When InGaS2 (P2/m) is calculated with r2SCAN, the shear modulus is 15 GPa and the Young's modulus is 38 GPa.
We ran r2SCAN on SrAgSb (P63/mmc) (treated as non-magnetic) and found that its shear modulus is 30 GPa and its Young's modulus is 75 GPa.
When CaAl2SiO6 (P-1) is calculated with r2SCAN, the shear modulus is 83 GPa and the Young's modulus is 209 GPa.
When A15 Nb3Sb is calculated with PBE, the shear modulus is 82 GPa and the Young's modulus is 212 GPa.
We ran r2SCAN+rVV10 on Ba2Sn (Fm-3m) and found that its shear modulus is 11 GPa and its Young's modulus is 27 GPa.
When MgTlBi (Pnma) is calculated with r2SCAN+rVV10, the shear modulus is 12 GPa and the Young's modulus is 31 GPa.
We ran r2SCAN on ScNiGe (P63/mmc) and found that its shear modulus is 60 GPa and its Young's modulus is 155 GPa.
We ran r2SCAN on Ti2MoAl (I4/mmm) and found that its shear modulus is 67 GPa and its Young's modulus is 175 GPa.
When ZrMo2O8 (P-3m1) is calculated with r2SCAN, the shear modulus is 12 GPa and the Young's modulus is 32 GPa.
When Ta3Nb3InSn (R3) is calculated with PBE, the shear modulus is 38 GPa and the Young's modulus is 106 GPa.
When Ni2CoSe3 (P63/mcm) is calculated with r2SCAN+rVV10, the shear modulus is 35 GPa and the Young's modulus is 94 GPa.
We ran r2SCAN on Ti3In (I4/mmm) and found that its shear modulus is 58 GPa and its Young's modulus is 147 GPa.
When MoCoP (P-62m) is calculated with r2SCAN, the shear modulus is 141 GPa and the Young's modulus is 361 GPa.
We ran r2SCAN+rVV10 on TlLuSn2S4 (Cmmm) and found that its shear modulus is 32 GPa and its Young's modulus is 81.3 GPa.
We ran r2SCAN+rVV10 on LaNBr (C2/m) and found that its shear modulus is 20 GPa and its Young's modulus is 51 GPa.
When ScOsBe2B2 (Cmmm) is calculated with r2SCAN, the shear modulus is 108.1 GPa and the Young's modulus is 273 GPa.
We ran r2SCAN on ScCo2Zn (Fm-3m) and found that its shear modulus is 63 GPa and its Young's modulus is 157 GPa.
We ran r2SCAN on Mg2BN2Br (C2/m) and found that its shear modulus is 18 GPa and its Young's modulus is 48 GPa.
When TlNbSe2 (P-6m2) is calculated with r2SCAN, the shear modulus is 33 GPa and the Young's modulus is 83 GPa.
When Ba2CuWO6 (I4/mmm) is calculated with r2SCAN, the shear modulus is 64 GPa and the Young's modulus is 164 GPa.
We ran r2SCAN+rVV10 on SmSI-type HfNCl and found that its shear modulus is 27 GPa and its Young's modulus is 71 GPa.
When perovskite HgTiO3 (R-3c) is calculated with PBE, the shear modulus is 76 GPa and the Young's modulus is 201 GPa.
We ran r2SCAN on ThP2 (I4mm) and found that its shear modulus is 52 GPa and its Young's modulus is 128 GPa.
We ran r2SCAN+U on Cr3Ir4O14 (P42/mnm) and found that its shear modulus is 113 GPa and its Young's modulus is 295 GPa.